RPBE on rescaled r2SCAN geometries gives an O interstitial defect in titanium carbide (TiC) in Fm-3m, #225 (O_C plus the kicked-out C atom, p_H2O = p_H2 = 1 bar, competing compounds not considered) (remark: not checked against measurements) a log10 of the solubility in O atoms per host atom (100 °C) of -20.8, a log10 of the solubility in O atoms per host atom (400 °C) of -12.1 and a log10 of the solubility in O atoms per host atom (800 °C) of -8.0.
r2SCAN predicts that interstitial O in NbB2 in P6/mmm (under 1 bar of O2, if no compound forms) (remark: not checked against measurements; the real crystal is probably full of vacancies, unlike this ideal one) has a log10 of the solubility in O atoms per host atom (100 °C) of -27.9, a log10 of the solubility in O atoms per host atom (400 °C) of -17.6 and a log10 of the solubility in O atoms per host atom (800 °C) of -12.8.
r2SCAN+rVV10 on rescaled r2SCAN geometries gives an O interstitial defect in zirconium disilicide (ZrSi2) in Cmcm, #63 (p(H2O) = p(H2) = 1 bar, assuming no compound formation) (remark: not checked against measurements) a log10 of the solubility in O atoms per host atom (100 °C) of -12.9, a log10 of the solubility in O atoms per host atom (400 °C) of -8.1 and a log10 of the solubility in O atoms per host atom (800 °C) of -5.8.
PBEsol on rescaled r2SCAN geometries predicts that an O interstitial defect in zirconium nitride (ZrN) in Fm-3m, #225 (P_O2 = 1 bar, solid solution only, compounds not considered) (remark: not checked against measurements; beyond the dilute limit, so only a formal value) has a log10 of the solubility in O atoms per host atom (100 °C) of -0.6.
PBEsol on rescaled r2SCAN geometries predicts that an O interstitial defect in TiTaN2 in I41/amd, #141 (P_O2 = 1 bar, solid solution only, compounds not considered) (remark: not checked against measurements; the real crystal is probably full of vacancies, unlike this ideal one) has a log10 of the solubility in O atoms per host atom (100 °C) of -24.4, a log10 of the solubility in O atoms per host atom (400 °C) of -15.8 and a log10 of the solubility in O atoms per host atom (800 °C) of -11.8.
r2SCAN gives an O interstitial defect in Ta4N5 in I4/m, #87 (p(H2O) = p(H2) = 1 bar, assuming no compound formation) (remark: not checked against measurements) a log10 of the solubility in O atoms per host atom (100 °C) of -41.6, a log10 of the solubility in O atoms per host atom (400 °C) of -24.2 and a log10 of the solubility in O atoms per host atom (800 °C) of -16.0.
r2SCAN+rVV10 on rescaled r2SCAN geometries gives an O interstitial defect in dimolybdenum carbide (Mo2C) in Pbcn, #60 (P_O2 = 1 bar, solid solution only, compounds not considered) (remark: not checked against measurements; the lowest interstitial has a host atom off its site, which may take a high barrier to reach; in the undisturbed crystal it would dissolve less, bind to vacancies more strongly and perhaps move faster; beyond the dilute limit, so only a formal value) a log10 of the solubility in O atoms per host atom (100 °C) of 1.9 and a log10 of the solubility in O atoms per host atom (400 °C) of -1.1.
PBEsol on rescaled r2SCAN geometries predicts that an O interstitial defect in vanadium carbide (VC) in Fm-3m, #225 (O_C plus the kicked-out C atom, p_H2O = p_H2 = 1 bar, competing compounds not considered) (remark: not checked against measurements; run without spin, though r2SCAN would give the crystal moments) has a log10 of the solubility in O atoms per host atom (100 °C) of -37.3, a log10 of the solubility in O atoms per host atom (400 °C) of -21.2 and a log10 of the solubility in O atoms per host atom (800 °C) of -13.6.